Simulation summary

Q: What does r2SCAN give for a (111) slab of cubic Te in No. 221 (10.9 Å thick film)?
A: The average nearest-neighbor distance is 3.100 Å, the slab thickness between the outermost nuclei is 9.492 Å and the separation of the closest pair of atoms is 3.099 Å.

Task: estimate the r2SCAN result for a (010) slab of monoclinic SrRhBi in No. 11 (4.5 Å thick film).
Answer: average nearest-neighbor distance 2.671 Å, slab thickness between the outermost nuclei 2.785 Å and separation of the closest pair of atoms 2.598 Å

Task: estimate the HSE06 result for a (100) slab of monoclinic PbZrO₃ in No. 14 (13.9 Å thick film).
Answer: average nearest-neighbor distance 2.067 Å, slab thickness between the outermost nuclei 12.30 Å and separation of the closest pair of atoms 1.930 Å

Q: What does r2SCAN give for a (100) slab of orthorhombic Ca₂Pd₂Cu in No. 43 (4.8 Å thick film)?
A: The average nearest-neighbor distance is 2.655 Å, the slab thickness between the outermost nuclei is 4.002 Å and the separation of the closest pair of atoms is 2.444 Å.

Q: What does r2SCAN give for a (10-10) slab of rhombohedral Ca₄Pt₃Ag in No. 166 (7.1 Å thick film)?
A: The average nearest-neighbor distance is 2.897 Å, the slab thickness between the outermost nuclei is 5.929 Å and the separation of the closest pair of atoms is 2.744 Å.

Task: estimate the rVV10 result for a sheet of monoclinic TiVPtSe₆ in No. 8 (2-layer slab).
Answer: average nearest-neighbor distance 2.504 Å, thickness excluding van der Waals radii 9.333 Å and average layer spacing d_avg 6.062 Å

Q: What does r2SCAN give for a (10-10) slab of trigonal PtAu₂ in No. 164 (12.2 Å thick film)?
A: The average nearest-neighbor distance is 2.774 Å and the separation of the closest pair of atoms is 2.729 Å.

Task: estimate the PBEsol result for the (010) surface of Bi3AsTe3 in P21/m (6.5 Å film).
Answer: average nearest-neighbor distance 2.830 Å, slab thickness between the outermost nuclei 6.558 Å and separation of the closest pair of atoms 2.709 Å

Task: estimate the HSE06 result for a (11-20) slab of trigonal ordered In₀.₂₅Al₀.₇₅P₀.₅Sb₀.₅ in No. 156 (4.2 Å thick film).
Answer: average nearest-neighbor distance 2.442 Å, slab thickness between the outermost nuclei 2.877 Å and separation of the closest pair of atoms 2.296 Å

Q: What does r2SCAN give for a (10-10) slab of hexagonal Ti₂Al in No. 194 (15.6 Å thick film)?
A: The average nearest-neighbor distance is 2.635 Å, the slab thickness between the outermost nuclei is 14.51 Å and the separation of the closest pair of atoms is 2.599 Å.

Q: What does r2SCAN give for a (11-20) slab of rhombohedral Hf₃C₂ in No. 166 (8.2 Å thick film)?
A: The average nearest-neighbor distance is 2.177 Å, the slab thickness between the outermost nuclei is 6.372 Å and the separation of the closest pair of atoms is 2.099 Å.

Q: What does PBEsol give for a (11-20) slab of hexagonal CoNi in No. 187 (4.9 Å thick film)?
A: The average nearest-neighbor distance is 2.371 Å, the slab thickness between the outermost nuclei is 3.532 Å and the separation of the closest pair of atoms is 2.347 Å.

Q: What does PBEsol give for a (100) film of TiVAl₂ (thickness ≈ 8 Å, indexed as {110} in the underlying tetragonal cell, In substituted for the outermost Al)?
A: The average nearest-neighbor distance is 2.687 Å, the thickness excluding van der Waals radii is 6.357 Å and the nearest-neighbour distance from a substitution site to the rest of the slab is 2.762 Å.

Q: What does r2SCAN give for the (100) surface of SrIrBN in P4/nmm (13.1 Å film)?
A: The average nearest-neighbor distance is 1.902 Å, the slab thickness between the outermost nuclei is 11.31 Å and the separation of the closest pair of atoms is 1.343 Å.

Q: What does r2SCAN give for the (100) surface of Hf4TiC5 in I4/m (7.2 Å film)?
A: The average nearest-neighbor distance is 2.156 Å, the slab thickness between the outermost nuclei is 6.535 Å and the separation of the closest pair of atoms is 2.046 Å.

Task: estimate the r2SCAN result for a (11-20) slab of rhombohedral Mo₂Ru₅ in No. 166 (5.4 Å thick film).
Answer: average nearest-neighbor distance 2.552 Å, slab thickness between the outermost nuclei 3.733 Å and separation of the closest pair of atoms 2.499 Å